Simulation summary

formula; system; method; remark; result
amorphous SiO2 with 4.1 OH per nm²; "reaction O-H* + HfCp(NMe2)3 → O-Hf(C5H5)(NMe2)2* + HNMe2 (HfCp(NMe2)3 = (cyclopentadienyl)tris(dimethylamido)hafnium) at a full inhibitor layer of 2,2,6,6-tetramethyl-3,5-heptanedione (enol) (bound by Hthd + OH* → C11H19O2* + H2O; 1.4 per nm²), 1.45 nm² cell"; ωB97M-V//r²SCAN+rVV10; "not checked against measurements; one patch of a glass that a learned potential made; the reference layer relaxed to a lower form; the slab has a lower form"; "transition-state level, with the zero of energy at the separated reactants 0.08 eV; Ea from the adsorbed state 1.15 eV; ΔETS = ETS(with inhibitor) − ETS(without inhibitor), best site on each surface 1.79 eV; ΔEr for forming the adsorbed products from the non-interacting reactants -0.35 eV; ΔE, separated reactants → separated products -0.57 eV"
clean ruthenium (0001) surface; "reaction HfCl4 → HfCl3* + Cl* at a full inhibitor layer of methanethiol (bound by MeSH → CH3S* + ½ H2; 6.3 per nm²), less one molecule per cell,, in-plane cell area 1.57 nm²"; rev-vdW-DF2//r²SCAN+rVV10; "not checked against measurements; an unconfirmed saddle; the inhibitors move aside, over an unknown barrier"; "transition-state level, with the zero of energy at the separated reactants -1.22 eV; Ea from the adsorbed state 0.23 eV; ΔETS = ETS(with inhibitor) − ETS(without inhibitor), best site on each surface 1.10 eV"
bare W(110); "reaction [C5H14NSi]* + HfCp(NMe2)3 → NMe2* + [C5H14NSi]Hf(C5H5)(NMe2)2* (HfCp(NMe2)3 = (cyclopentadienyl)tris(dimethylamido)hafnium) at a full inhibitor layer of (dimethylamino)trimethylsilane (bound by SiMe3(NMe2) → SiC5H14N* + ½ H2; 2.0 per nm²), 1.48 nm² cell"; rev-vdW-DF2//r²SCAN+rVV10; "not checked against measurements; from a constrained structure, not a true saddle"; "transition-state level, with the zero of energy at the separated reactants 2.61 eV; Ea from the adsorbed state 3.22 eV"